Simulation summary

At the hybrid DFT (HSE06) level, MgHgSe2 (I-42d) (-2% [001] uniaxial strain) (remark: without LO-TO splitting) shows a highest-frequency Γ mode without LO–TO splitting of 283 cm-1.

At the DFT (r2SCAN) level, TiC (P-6m2) (lattice fixed to that of TiN) (remark: without LO-TO splitting) shows a highest-frequency Γ mode without LO–TO splitting of 363 cm-1.

According to hybrid DFT (HSE06), HfCrAg (P4/nmm) (on the lattice of HfNbAg) (remark: without LO-TO splitting) has a highest-frequency Γ mode without LO–TO splitting of 282 cm-1.

According to MACE-MPA-0 (machine-learned potential), TaB (Cmcm) (+1.5% shear strain between [100] and [010]) (remark: without LO-TO splitting) has a highest-frequency Γ mode without LO–TO splitting of 575 cm-1.

According to DFT (LDA), Sc2SeS (R-3m) (remark: without LO-TO splitting) has a highest-frequency Γ mode without LO–TO splitting of 369 cm-1.

At the DFT (r2SCAN) level, TaIr2B4 (Immm) (remark: without LO-TO splitting) shows a highest-frequency Γ mode without LO–TO splitting of 760 cm-1.

According to DFT-PBEsol, FeIr2Cd3 (P4/mmm) (remark: not the ground state; without LO-TO splitting) has a highest-frequency Γ mode without LO–TO splitting of 220 cm-1.

According to DFT (r2SCAN), RbAlSe2 (R-3m) (remark: without LO-TO splitting) has a highest-frequency Γ mode without LO–TO splitting of 354 cm-1.

According to hybrid DFT (HSE06), LaMo2Si2C (P4/mmm) (+2.4% uniaxial strain along [110]) (remark: without LO-TO splitting) has a highest-frequency Γ mode without LO–TO splitting of 519 cm-1.

According to hybrid DFT (HSE06), SrLaPd2Sb2 (P-3m1) (remark: without LO-TO splitting) has a highest-frequency Γ mode without LO–TO splitting of 193 cm-1.

According to DFT (r2SCAN), Cd6ZnS2Se5 (R3m) (remark: without LO-TO splitting) has a highest-frequency Γ mode without LO–TO splitting of 291 cm-1.

At the DFT (r2SCAN) level, Na2LiO3 (Cm) (remark: without LO-TO splitting) shows a highest-frequency Γ mode without LO–TO splitting of 882 cm-1.

At the hybrid DFT (HSE06) level, Co2SiGe2 (P-3m1) (remark: without LO-TO splitting) shows a highest-frequency Γ mode without LO–TO splitting of 325 cm-1.

At the GFN1-xTB (tight binding) level, In2PAs (R3m) (+2% biaxial strain in the (0001) plane) (remark: without LO-TO splitting) shows a highest-frequency Γ mode without LO–TO splitting of 335 cm-1.

According to MACE-MPA-0 (machine-learned potential), CrSe (P63/mmc) (remark: not the ground state; without LO-TO splitting) has a highest-frequency Γ mode without LO–TO splitting of 182 cm-1.

At the Stillinger-Weber (force field) level, CdHg2Zn2Te5 (Imm2) (remark: without LO-TO splitting) shows a highest-frequency Γ mode without LO–TO splitting of 267 cm-1.

At the PET-OMat-S (machine-learned potential) level, BaCdCu2P2 (P-3m1) (remark: without LO-TO splitting) shows a highest-frequency Γ mode without LO–TO splitting of 283 cm-1.

According to B1WC, cubic CaSiO3 perovskite (Pm-3m) (+4.5% biaxial strain in the (110) plane) (remark: without LO-TO splitting) has a highest-frequency Γ mode without LO–TO splitting of 720 cm-1.

At the DFT (r2SCAN) level, Ba3MgO4 (Cmmm) (remark: without LO-TO splitting) shows a highest-frequency Γ mode without LO–TO splitting of 460 cm-1.

At the DFT (r2SCAN) level, InBPSb (P21/m) (remark: doubtful: it relaxed to a cell whose proportions differ from the given one's by over 8%; without LO-TO splitting) shows a highest-frequency Γ mode without LO–TO splitting of 858 cm-1.

According to DFT-PBEsol, KTaF6 (Fm-3m) (remark: without LO-TO splitting) has a highest-frequency Γ mode without LO–TO splitting of 688 cm-1.

At the DFT (r2SCAN) level, HfZr3Mo4N4 (I4mm) (remark: without LO-TO splitting) shows a highest-frequency Γ mode without LO–TO splitting of 561 cm-1.

At the hybrid DFT (HSE06) level, La3BiS3 (C2/m) (remark: without LO-TO splitting) shows a highest-frequency Γ mode without LO–TO splitting of 311 cm-1.

At the PET-OMAD-S (machine-learned potential) level, In3BN2P2 (P-4m2) (+1.5% isotropic strain within the (001) plane) (remark: without LO-TO splitting) shows a highest-frequency Γ mode without LO–TO splitting of 625 cm-1.